DFT results

PBE0 predicts that potassium perchlorate (KClO4) (space group I4_1/a) has a magnetic moment of 0.00 μB per atom.
r2SCAN+U gives nickel tungstate (NiWO4) (space group I4_1md) a density of 7.82 g/cm³.